First-principles data

LDA on r2SCAN+rVV10 geometries predicts that a free-standing (001) slab of antipolar orthorhombic (Pbca) ZrO2 with 6 cation layers (Miller indices on a 10.1 × 5.3 × 5.1 Å lattice, bare, 1 La dopant(s) on Zr sites + 1 H interstitial(s) per 53 Å², dopants in the first cation plane) (remark: not checked against measurements; includes a lasting rearrangement of the host) has an E_sol vs. La2O3 (hexagonal, consumed), H2O (consumed) and ZrO2 (monoclinic, released) of -2.280 eV per La and an E_vac offset change vs. undoped film (dopant-side face − far face) of -0.36 eV.
one-shot HSE06 on r2SCAN+rVV10 orbitals and geometries predicts that a free-standing HfO2 slab (parent phase: polar orthorhombic Pca21, orientation: (010), cation layers: 6) (polar axis c, 2×1 cell, bare, doped with 1 La for Hf and 1 interstitial H per 53 Å² cell, dopants in the outermost cation layer at the face with the higher vacuum level before doping) (remark: not checked against measurements) has an E_sol vs. La2O3 (hexagonal, consumed), H2O (consumed) and HfO2 (monoclinic, released) of -2.161 eV per La.
one-shot HSE06 on r2SCAN+rVV10 orbitals and geometries predicts that an isolated slab with 6 metal-atom layers built from bulk P42/nmc Hf0.5Zr0.5O2 in the (101) orientation (indexed on a 3.6 × 3.6 × 5.2 Å cell, Hf and Zr in alternate planes, with 2 H2O taken up on each face, doped with 1 La for Hf and 1 interstitial H per 45 Å² cell, dopants in the second cation layer at the face with the higher vacuum level before doping) (remark: not checked against measurements) has an E_sol vs. La2O3 (hexagonal, consumed), H2O (consumed) and HfO2 (monoclinic, released) of -0.539 eV per La.